BiFeO₃ (bismuth iron oxide) (No. 160), at a pressure of 16 GPa / revPBE / net magnetization 0.53 μB/atom; vs experiment: BiFeO3 (perovskite): saturation moment per atom = 0.01 μB (in a saturating field, 5 K, weak ferromagnetism of canted antiferromagnet, epitaxial film, SQUID magnetometry)